Calculated properties

Formula & Case & Functional & Electron band mass [m₀] \\
\hline
rocksalt ClLi & at 4.5 GPa & DFT (r2SCAN) & 0.42 \\